Within MACE-MPA-0 (machine-learned potential), KNa2PO3S (Cm) (remark: without LO-TO splitting) is found to have a highest zone-center phonon frequency of 996 cm⁻¹.
BeZnTe2 (P-4m2) (-0.75% uniaxial strain along [001]) was studied in hybrid DFT (HSE06), where its theoretical band gap equals 2.60 eV.
Within optB88-vdW, AlInNi2Pt2Ti2 (#115) (P = 9 GPa) is found to have a volume of 14.3 Å³ per atom.
Al8As7Sb (#115) was studied in hybrid DFT (HSE06), where its theoretical band gap equals 1.74 eV.
Within PBE0-1/3+SOC, Al3GaIn3Sb7 (#160) is found to have a theoretical smallest direct gap of 1.458 eV.
Within TASK, B3As2Sb (#119) (+6.75% shear deformation between [001] and [110]) is found to have a theoretical smallest direct gap of 0.974 eV.
HgPb2S3 (#12) was studied in DFT (r2SCAN), where its formation energy equals -0.50 eV per atom.
Al4N2AsSb (#25) was studied in DFT-PBEsol, where its formation energy equals -0.46 eV per atom.
Nb2HfTe6 (#162) was studied in HISS, where its density of states within about 0.4 eV of the Fermi level equals 0.460 states/eV per atom.
Within PBEsol+DMFT, SnTiScN (#187) is found to have a largest lasting moment of a d shell in the paramagnet of 0.141 μB, a largest instantaneous moment of a d shell of 1.573 μB and a mass enhancement of the quasiparticles of 1.142.
Within DD-r2SCANH, zircon-type LuVO4 (I41/amd) (+1.2% uniaxial strain along [001]) is found to have a theoretical band gap of 5.40 eV. Measurements on unstrained LuVO4 (I41/amd) find a band gap of 3.8 eV (single crystal).
Within PET-OMAD-S (machine-learned potential), ZnMg2O3 (#47) is found to have a mean lattice thermal conductivity at 300 K of 11.11 W/(m K) and a mean lattice thermal conductivity at 300 K with a single isotope of each element of 11.40 W/(m K).